Ag3AuZn2 (C2/m)
functional: r2SCAN meta-GGA
Fermi-level DOS including spin-orbit effects: 0.28 per eV per atom

Br3KLi2 (Immm)
functional: r2SCAN meta-GGA
r2SCAN band gap without spin-orbit coupling: 5.08 eV

AgCl4F (C2/c)
functional: r2SCAN+rVV10
V/N: 24.7 Å³/atom

CaFeSn3 (I4mm)
functional: r2SCAN meta-GGA
average atomic basin volume of calcium from Bader analysis: 16.0 Å^3
average atomic basin volume of iron from Bader analysis: 17.1 Å^3
average atomic basin volume of tin from Bader analysis: 30.3 Å^3

MgSe2Zn (Pna21)
functional: r2SCAN+rVV10
elastic constant C11: 88.0 GPa
elastic constant C12: 47.9 GPa
elastic constant C13: 37.9 GPa
elastic constant C22: 87.7 GPa
elastic constant C23: 39.5 GPa
elastic constant C33: 99.2 GPa

AgNpSbS4 (Imma)
functional: r2SCAN+rVV10
E(VB) − E(VB−1) in the spin channel of the valence-band maximum: 0.39 eV

AlFe2 (I41/amd)
functional: r2SCAN meta-GGA
spectral width of the hyperbolic regime: 0.00 eV
interband ε_2 averaged over 800–2500 nm: 42

Pu (P21/m)
functional: r2SCAN meta-GGA
Fermi-level DOS including spin-orbit effects: 2.00 per eV per atom